First-principles data

| crystal | space group | functional | remark | energy of mixing from Lu6AsS4 and Lu6PS4 in the Cmcm structure [meV/atom] |
|---|---|---|---|---|
| AsLu12PS8 | Amm2 | HISS | doubtful: the cell and its end members may not have kept one structure | 0.251 |